DFT results

When *NH3 → *NH2 + *H on theta-CuAl2(001) (Al-terminated) is calculated with optB88-vdW//rev-vdW-DF2 (remark: the same calculation in rev-vdW-DF2 missed its lab check), the forward activation barrier from the adsorbed reactant is 0.86 eV and the ETS relative to the gas-phase reactant is -0.05 eV. We ran r²SCAN on the tantalum–carbon complex (TaHf–CO) in monoclinic HfO2 (charge +2, at a 3-fold site of O, C1 symmetry, atom: the defect's C, with 1 O, 1 Ta and 1 Hf as neighbours) and found that its highest local vibrational mode (LVM) frequency with only this atom allowed to move is 821 1/cm, its ν̃_E (intermediate-stiffness axis, all other atoms fixed) is 615 1/cm and its ν̃_E (softest axis, all other atoms fixed) is 392 1/cm. When N2H4(ad) → NH2NH(ad) + H(ad) on EtCp/Ru(0001) (EtCp precoverage 1.9 × 10¹⁴ cm⁻²) (A = 1.59 nm²) is calculated with RPBE//rev-vdW-DF2 (remark: the clean surface's cell may differ in width), the transition-state energy relative to that on the clean surface, both referenced to the gas phase is 1.01 eV. We ran r2SCAN on r2SCAN+rVV10 geometries on a surface N atom (bonded to 2 Si, and to C of the adsorbate; 0.4 Å below the adsorbate-free surface's top heavy atom) beside intact adsorbed CO on bare (0001)-oriented β-Si3N4 surface (adsorbate coverage of 0.67 per nm²) (remark: the surface is metastable, as it has a lower form) and found that its Bader atomic charge q(N) in the electronic ground state is -1.91 e. We ran r2SCAN on HSE06 geometries on the indium vacancy (VIn) in bixbyite In2O3 in Ia-3 (charge -2, spin 1/2, on the In site with 6 O at a mean 2.19 Å, about C1 symmetry, nucleus: O with 3 In at 2.20 to 2.28 Å, with the most spin) (remark: this charge is never the stable one) and found that its ¹⁷O NQCC is -11.5 MHz and its integrated spin magnetization in the atom's Voronoi volume is 0.741 electrons. When H2 adsorbed on Co/Si-terminated CoSi2(110) is calculated with r2SCAN+rVV10//rev-vdW-DF2 (remark: the same calculation in rev-vdW-DF2 missed its lab check on binding energies), the harmonic-oscillator adsorption free energy at 10 Pa, 200 °C is 0.48 eV, the harmonic-oscillator adsorption free energy at 10 Pa, 300 °C is 0.68 eV and the harmonic-oscillator adsorption free energy at 10 Pa, 400 °C is 0.88 eV. When the hydrogen–vacancy complex (H_i–V_Ga) in α-GaN (spin magnetic moments of 1 and 0 μB in charge states -1 and -2, respectively) is calculated with HSE06, the configuration coordinate displacement ΔQ for the -1/-2 transition is 1.76 amu^½ Å and the ΔR_max between charge states -1 and -2 is 0.12 Å. We ran transition-state theory on optB88-vdW//r2SCAN+rVV10 (no better than guessing on published processes) on the initial uptake of MoO2Cl2 after the inhibitor bis(dimethylamino)dimethylsilane (100 Pa; a full layer wherever it stays) on bare Mo(110) versus amorphous SiO2 with 4.1 OH per nm² (precursor at 10 Pa) (remark: r2SCAN+rVV10 missed its lab check on sticking probabilities; first steps on ideal surfaces, not a film's selectivity; one patch of a glass that a learned potential made; the slab has a lower form; this approach missed its lab check on selectivity; uptake on Mo(110) is rough) and found that its log10 of the ratio of the uptake rate on Mo(110) to that on SiO2 at 250 °C is 4.6.